Crystal & Symmetry & Theory & L* value & CIE a* & CIE 1976 b* coordinate & CIELAB chroma C* \\
\hline
SrPtSb2 & P21/m & r2SCAN+rVV10 & 73 & 2 & 1 & 2 \\